First-principles data

GeAs2Se3 in No. 92 was studied in HSE06, on the structure from r2SCAN+rVV10, where its HSE06 electronic dielectric constant equals 7.84.
Within DFT (r2SCAN), a (100)-oriented surface of defect pyrochlore TlTaO3 is found to have a surface formation energy of 1.1 J m-2.
Li3MgGeP3 in Cc was studied in DFT (r2SCAN), where its shear modulus G equals 35 GPa and its Young's modulus E equals 85 GPa.
Within the bands' velocities (r2SCAN, with PBEsol's spin-orbit correction), the Ta-W compound TaW3 in No. 71 is found to have a plasma energy ħω_p calculated with r2SCAN, including any SOC shift of 6.14 eV.
A (111)-oriented surface of hafnium zirconium cobalt antimonide HfZrCo2Sb2 in No. 115 (nonmagnetic calculation) was studied in DFT (r2SCAN) (remark: may be polar), where its surface formation energy equals 2.1 J m-2.
Within DFT (r2SCAN), Nd2SiO5 in No. 14 (remark: 4f moments left out) is found to have a net magnetization of 0.0 μB per atom.
SmAl2C2 in P63/mmc was studied in DFT (r2SCAN), where its ω_p,mid/ω_p,max (principal values) equals 0.75, its α_sol (flat surface) equals 65 %, its visible light transmittance of a film 200 nm thick equals 2 %, its −ε_1/ε_2 at 555 nm equals 0.00 and its power reflection coefficient at 555 nm equals 36 %.
Within DFT (r2SCAN), the copper scandium sulfide Cu3ScS4 in No. 121 is found to have a photon-energy span of the hyperbolic band of 0.00 eV, a metric chroma (C*) of 17, a L* value of 46, a redness (a*) of -1, a b* component in CIE L*a*b* color space of -17 and a smallest principal value of ħω_p of 1.67 eV.
Within DD-RSH-CAM with spin-orbit coupling, SiTe2 in No. 122 is found to have a calculated DD-RSH-CAM minimum direct gap minus fundamental gap of 0.56 eV.
Within DFT (r2SCAN), a (100)-oriented surface of Ba2Cd(BO3)2 in No. 68 is found to have an ionization potential (IP) of 5.3 eV.
the cobalt sulfide CoS in No. 186 was studied in DFT (r2SCAN), where its density ρ equals 4.22 g/cm3, its energy above the lowest-energy combination of other phases equals 23 meV/atom and its E_coh equals 4.33 eV per atom. In the lab, CoS (P63/mmc) shows a cohesive energy of 805 kJ/mol (heats of formation). In the lab, CoS (amorphous) shows a density of 5.45 g/cm³.
RhPS in No. 146 was studied in hybrid DFT (HSE06), where its calculated minimum vertical gap between the valence and conduction bands equals 2.53 eV and its calculated band gap including spin-orbit coupling equals 2.27 eV.
Within DFT (r2SCAN), the cadmium indium titanium oxide CdIn2TiO6 in No. 146 is found to have an electron density-of-states effective mass of 0.37 m_e, a hole density-of-states effective mass of 10.00 m_e, a minimum interband spacing to the next-higher band over near-edge electron states of 0.75 eV, an effective electron mass m_n* in the direction of lowest mass of 0.32 m_e, a largest principal value of the conduction-band effective mass tensor of 0.53 m_e and an energy separation between the CBM and the opposite-spin conduction band edge of 0.00 eV.
MgGeN2 in No. 122 was studied in DFT (r2SCAN), where its Debye sound velocity equals 4.86 km s⁻¹, its fastest elastic wave speed in any crystal direction equals 8.81 km s⁻¹, its lowest elastic wave velocity along any direction equals 3.03 km s⁻¹, its polycrystalline acoustic impedance equals 35.2 MRayl and its amorphous limit of the lattice thermal conductivity at 300 K from the Cahill model equals 1.38 W/(m·K).
Within DFT (r2SCAN), a (201)-oriented surface of sodium gold oxide Na4Au2O in No. 129 is found to have a surface formation energy of 0.4 J m-2.
Zr4Ni4GaGe2As in No. 121 was studied in DFT (r2SCAN), where its calculated energy gap equals 0.8 eV.